Within r2SCAN+rVV10, the (010) surface of CuPS (space group Pnma, No. 62) (8.8 Å film) is found to have a work function of 5.15 eV.

Within r2SCAN+rVV10, the (101) surface of HfGeO4 (space group I4_1/a, No. 88) (13.2 Å film) is found to have an electron affinity of 2.37 eV.

Within r2SCAN-L, LaAuGa2Al4 (space group P4/mmm) is found to have a density of states within about 0.4 eV of the Fermi level of 0.246 states/eV per atom.

Within BLYP, the (10-10) surface of SrIn5 (space group P6/mmm, No. 191) (9.0 Å film) is found to have a density of states within about 0.2 eV of the Fermi level of 0.451 states/eV per atom.

TaCr3Al2C2 (space group P3m1) was studied in HSE06, where its density of states within about 0.4 eV of the Fermi level equals 0.359 states/eV per atom.

CdHgSeTe (space group Pmc2_1, No. 26) was studied in HSE06, where its energy of formation equals -0.48 eV per atom.

Within PBEsol, Dy2AuAl6Si4 (space group R-3m, No. 166) (remark: not the ground state) is found to have a net moment of 0.70 μB per atom.

BiGaO3 (space group P2_1/c, No. 14) was studied in HSE03, where its calculated widest gap near the Fermi level equals 3.950 eV and its calculated gap between filled and empty levels equals 3.950 eV.

Within PET-OMAD-S+D3(BJ) (machine-learned potential), BaAl2S2Se2 (space group Cccm, No. 66) is found to have a shear modulus (Hill average) of 20.80 GPa, a Young's modulus (Hill average) of 52.33 GPa, a Poisson's ratio (Hill average) of 0.258, a longitudinal speed of sound in a polycrystal of 4.061 km/s, a transverse speed of sound in a polycrystal of 2.320 km/s and an elastic Debye temperature of 261.2 K.

Within r2SCAN, a neutral Ga vacancy defect (VGa) (6-fold site) in CuGa5O8 (space group F-43m, No. 216) (28-atom cell, from the pure elements) is found to have a defect formation energy of 4.04 eV.

Pd2NiF8 (space group C2/m, No. 12) was studied in PBEsol (remark: not the ground state), where its density of states within about 0.4 eV of the Fermi level equals 0.528 states/eV per atom, its spin polarisation near the Fermi level equals -29.73 %, its shear modulus (Hill average) equals 27.25 GPa, its Young's modulus (Hill average) equals 72.13 GPa, its largest spin moment on one atom equals 1.604 μB and its Poisson's ratio (Hill average) equals 0.323.

CsRbAuP (space group P2_1/m, No. 11) was studied in r2SCAN, where its calculated widest gap near the Fermi level equals 0.973 eV and its calculated gap between filled and empty levels equals 0.973 eV.

The (100) surface of CaRhBi (space group Pnma, No. 62) (3.6 Å film) was studied in r2SCAN+SOC (remark: doubtful: the gap is so narrow that the bands may be crossed or inverted), where its calculated band gap equals 0.02 eV.

Pt2SeS (space group P4/mmm) was studied in BEEF-vdW, where its volume equals 17.8 Å³ per atom.

Within HSE06, Sn on the Mg site (SnMg) (next to 4 Mg and 4 Zr) in Mg2ZrRh (space group F-43m, No. 216) (1 in 16) is found to have a density of states within about 0.4 eV of the Fermi level of 0.645 states/eV per atom.

Within r2SCAN+D3(BJ), a 2D sheet of WMo2S3Te3 (space group Cm, No. 8) (2 layers) is found to have a mean distance to the nearest neighbour of 2.515 Å, a height between the outermost atoms of 10.04 Å and a mean spacing of the layers of 6.681 Å.

Within r2SCAN, Ni on the Ru site (Ni_Ru) in V3Mo2Ru (space group P4/mmm, No. 123) (1 in 4) is found to have a density of states within about 0.4 eV of the Fermi level of 0.769 states/eV per atom.

Within r2SCAN, a 2D sheet of WSeTe (space group Pmmn, No. 59) (2 layers) is found to have an ionization potential of 4.94 eV.

Within HSEsol, the (110) surface of Ag3CuAl2 (space group P4mm, No. 99) (4.3 Å film) is found to have a calculated band gap of 0.00 eV.

The (010) surface of CsVO3 (space group Pbcm, No. 57) (18.2 Å film) was studied in HSEsol, where its calculated band gap equals 4.42 eV. When bulk CsVO3 (Pbcm) is measured, the optical gap is 3.4 eV (approximate absorption edge).

Within r2SCAN+rVV10, Lu4NiGa12 (space group Im-3m) (remark: doubtful) is found to have a density of states within about 0.4 eV of the Fermi level of 0.208 states/eV per atom.

The (100) surface of MnAuO3 (space group P2_1/m, No. 11) (8.9 Å film) was studied in HISS (remark: not the ground state), where its electron affinity equals 7.69 eV.

The (11-20) surface of ScHf2N3 (space group P-3m1, No. 164) (9.5 Å film) was studied in r2SCAN, where its mean distance to the nearest neighbour equals 2.178 Å, its distance between the film's outermost nuclei equals 7.939 Å and its shortest distance between two atoms equals 2.090 Å.

Within r2SCAN+D3(BJ), a neutral Zn vacancy (site 3 of 3) in MgAu6Zn5 (space group C2/m) (24-atom cell) (remark: doubtful) is found to have a density of states within about 0.4 eV of the Fermi level of 0.233 states/eV per atom.

Within r2SCAN, MnRh4AuGa2 (space group P4/mmm, No. 123) is found to have a density of states within about 0.4 eV of the Fermi level of 0.754 states/eV per atom, a spin polarisation near the Fermi level of 27.71 % and a largest spin moment on one atom of 3.439 μB.

A neutral Se self-interstitial (Se_i) in Cd5HgS4Se2 (space group P3m1, No. 156) (36-atom cell, from the pure elements) was studied in PBEsol, where its defect formation energy equals 1.38 eV.

As on the Se site (As_Se) (next to 1 Ga and 3 V) in V3CoGaSe8 (space group R3m, No. 160) (1 in 16) was studied in LDA (remark: doubtful: the average over energy may be far from the value at the Fermi level itself, and can even change the other way), where its density of states within about 0.4 eV of the Fermi level equals 0.637 states/eV per atom and its spin polarisation near the Fermi level equals -1.55 %.

Hf6MnZn5 (space group Immm, No. 71) was studied in HSE06, where its density of states within about 0.4 eV of the Fermi level equals 0.329 states/eV per atom.

Ag4In4Te7Se (space group P1, No. 1) was studied in MS0 (remark: doubtful: it includes the strain energy of another functional's geometry), where its energy of formation equals -0.27 eV per atom.

Li3PS4 (space group I-42m, No. 121) was studied in MACE-MPA-0 (machine-learned potential), where its energy of formation equals -0.94 eV per atom.

Within r2SCAN, Cd on the Si site (CdSi) in D88 Zr5Si3 (1 in 12) is found to have a lattice constant a of 8.026 Å, a lattice constant c of 5.607 Å, a mean distance from the doped site to its 11 nearest neighbours of 2.998 Å and a change in volume per atom of 1.448 %.

Within r2SCAN+SOC, a neutral Ga vacancy defect (VGa) in YPt9Ga2 (space group P4/mmm, No. 123) (24-atom cell) is found to have a density of states within about 0.4 eV of the Fermi level of 0.688 states/eV per atom.